First-principles data

| crystal | space group | theory | theoretical lowest direct bandgap [eV] |
|---|---|---|---|
| Ti$_2$LaKO$_6$ | I$\bar{4}$2m | DFT-HSE06 | 3.399 |